Computed values

| compound | space group | case | method | remark | specific surface energy [J/m^2] |
|---|---|---|---|---|---|
| TiCoNi<sub>2</sub>Al<sub>2</sub> | Amm2 | (010) surface plane, slab thickness = 6.1 Å | DFT-PBEsol | doubtful: the cell's symmetry or starting geometry may have kept it from a lower structure | 2.0 |
| BiSb | R3m | (11-20) surface plane, slab thickness = 11.0 Å | PBE+D3(BJ) | doubtful: it includes the strain energy of another functional's geometry | 0.6 |
| loellingite FeAs<sub>2</sub> | - | (100) surface plane, slab thickness = 13.1 Å | DFT-PBEsol | - | 2.4 |
| Zr4CN3 | C2/m | (010) surface, 8.1 Å film | DFT-PBEsol | - | 3.1 |
| Zr<sub>3</sub>Ti<sub>2</sub>VC<sub>6</sub> | C2/m | (010) surface plane, slab thickness = 9.6 Å | DFT-PBE | - | 3.1 |
| NiSbS | P2<sub>1</sub>3 | (001) surface plane, slab thickness = 6.0 Å | DFT-PBE | - | 0.5 |
| CoWP | Pnma | (010) surface, 3.8 Å film | DFT-PBE | - | 2.3 |
| wurtzite AlN | P63mc | (11-20) surface, 4.7 Å film | DFT (LDA) | doubtful: it includes the strain energy of another functional's geometry | 2.6 |